Simulation summary

Formula	System	Theory	Remark	Quadrupole coupling C_Q of ¹⁷O [MHz]	Field-gradient asymmetry η
low-density a-InGaZnO$_4$ (ρ = 5.24 g/cm³)	O atom (bonded to 1 In, 1 Ga and 1 Zn; 2.94 Å from the defect) at an O vacancy (charge +2; the missing O was bonded to 1 In and 2 Ga; nearest metals Ga at 1.9 Å, Ga at 2.0 Å, In at 2.6 Å, In at 3.0 Å and Zn at 3.5 Å)	DFT (r2SCAN)	such values missed their lab check; a learned potential made the glass	6.17	0.31